{"formula": "SrLa2ZrO6", "sg": "R3", "xc": "DD-RSH-CAM", "computed energy gap [eV]": 6.78}
{"formula": "trigonal Mg3Y2Au4", "sg": "P-3m1, #164", "xc": "HSE", "average DOS within approximately ±0.2 eV of the Fermi level [states/eV per atom]": 0.474}